{"formula": "rhombohedral KLaS2", "sg": "R-3m", "xc": "r²SCAN+rVV10", "root-mean-square displacement of potassium along the c axis at 298 K [Å]": 0.115, "root mean square atomic displacement (K, ⊥ c, 298 K) [Å]": 0.132, "root-mean-square displacement of lanthanum along the c axis at 298 K [Å]": 0.105, "root mean square atomic displacement (La, ⊥ c, 298 K) [Å]": 0.083, "root-mean-square displacement of sulfur along the c axis at 298 K [Å]": 0.104, "root mean square atomic displacement (S, ⊥ c, 298 K) [Å]": 0.098}
{"formula": "Zn3MnF8", "sg": "Cm", "xc": "r²SCAN+U", "vibrational contribution to the free energy at 50 K [meV/atom]": 45, "vibrational contribution to the free energy at 100 K [meV/atom]": 42, "vibrational contribution to the free energy at 200 K [meV/atom]": 28, "vibrational contribution to the free energy at 298 K [meV/atom]": 4, "vibrational contribution to the free energy at 600 K [meV/atom]": -110, "vibrational contribution to the free energy at 1000 K [meV/atom]": -318}
{"formula": "triclinic Cs2Li2SiO4", "sg": "P-1", "xc": "r²SCAN", "square root of the a-axis mean-square displacement of Cs at 298 K [Å]": 0.128, "root mean square displacement (RMSD) of Cs along the crystallographic b axis at 298 K [Å]": 0.129, "root-mean-square displacement of cesium along the c axis at 298 K [Å]": 0.144, "square root of the a-axis mean-square displacement of Li at 298 K [Å]": 0.113, "root mean square displacement (RMSD) of Li along the crystallographic b axis at 298 K [Å]": 0.111, "root-mean-square displacement of lithium along the c axis at 298 K [Å]": 0.126}
{"formula": "NbNiGa", "sg": "F-43m", "xc": "r²SCAN", "Tr(ε∞)/3": 28.98}
{"formula": "tetragonal Li2BaBe4O6", "sg": "P4/ncc", "case": "at T = 600 K", "xc": "r²SCAN", "κ_lat [W/mK]": 3.0, "monoisotopic lattice thermal conductivity [W/mK]": 3.0, "phonon thermal conductivity for a grain size of 100 nm [W/mK]": 2.8, "phonon thermal diffusivity [mm²/s]": 0.75, "CV [MJ/(m³ K)]": 4.02, "heat-capacity-weighted relative anharmonic linewidth (% of phonon frequency)": 5.1}
{"formula": "orthorhombic InBF4", "sg": "Pnma", "case": "holes", "xc": "r²SCAN + SOC", "remark": "The holes are so heavy that they may hop rather than move in bands, which the calculation assumes", "300 K Seebeck coefficient when doped to 1e+18 carriers per cubic centimeter [μV K⁻¹]": 814, "300 K Seebeck coefficient when doped to 1e+19 carriers per cubic centimeter [μV K⁻¹]": 616, "300 K Seebeck coefficient when doped to 1e+20 carriers per cubic centimeter [μV K⁻¹]": 418, "300 K Seebeck coefficient when doped to 1e+21 carriers per cubic centimeter [μV K⁻¹]": 223}
{"formula": "Sr3Al3N5", "sg": "P-1", "xc": "r²SCAN", "square root of the a-axis mean-square displacement of N at 298 K [Å]": 0.079, "root mean square displacement (RMSD) of N along the crystallographic b axis at 298 K [Å]": 0.080, "root-mean-square displacement of nitrogen along the c axis at 298 K [Å]": 0.077}
{"formula": "Ga7AlAs8", "sg": "F-43m", "xc": "r²SCAN", "valence band edge slope dE_v/dT at 300 K with fixed lattice parameters [meV/K]": 0.15, "shift of the valence band top due to zero-point vibrations in a fixed cell [meV]": 23, "VBM renormalization at 300 K without thermal expansion [meV]": 56}
{"formula": "triclinic Bi2FePd3O8", "sg": "P-1", "xc": "r²SCAN+U", "remark": "may be too low, without LO-TO splitting", "ω_max [cm^-1]": 651}
{"formula": "monoclinic Ca2Pt3O8", "sg": "C2/m", "xc": "r²SCAN", "heat capacity per unit mass at constant volume and 298 K [J g⁻¹ K⁻¹]": 0.305}
{"formula": "monoclinic CaSnP4O12", "sg": "C2/c", "xc": "r²SCAN", "remark": "has imaginary modes", "lowest phonon frequency ω_min (imaginary shown as negative) [cm^-1]": -92, "ω_max [cm^-1]": 1341, "highest long-wavelength LO phonon frequency ωLO [cm^-1]": 1336}
{"formula": "MgCd4Te5", "sg": "R3m", "case": "electrons", "xc": "r²SCAN + SOC", "600 K Seebeck coefficient when doped to 1e+18 carriers per cubic centimeter [μV K⁻¹]": -309, "600 K Seebeck coefficient when doped to 1e+19 carriers per cubic centimeter [μV K⁻¹]": -136, "600 K Seebeck coefficient when doped to 1e+20 carriers per cubic centimeter [μV K⁻¹]": -36}
{"formula": "rhombohedral ZnSe", "sg": "R3m", "xc": "r²SCAN + SOC", "undoped electrical conductivity over relaxation time at 900 K [×10¹⁸ per Ω m s]": 6.8e-05}
{"formula": "hexagonal Fe2BP3O12", "sg": "P63/m", "case": "at T = 300 K", "xc": "r²SCAN+U", "phonon thermal conductivity along the a axis [W/mK]": 5.9, "κph ∥ b [W/mK]": 5.9, "c-axis lattice thermal conductivity [W/mK]": 5.8}
{"formula": "Ba2MgIrO6", "sg": "Fm-3m", "xc": "r²SCAN", "Ba root mean square displacement (1D RMSD) at 0 K [Å]": 0.034, "Mg root mean square displacement (1D RMSD) at 0 K [Å]": 0.050, "Ir root mean square displacement (1D RMSD) at 0 K [Å]": 0.025, "O root mean square displacement (1D RMSD) at 0 K [Å]": 0.057}
{"formula": "tetragonal HfSiO4", "sg": "I41/amd", "xc": "r²SCAN", "hole polaron binding energy (Fröhlich model) [meV]": 322, "electron polaron binding energy (Fröhlich model) [meV]": 365}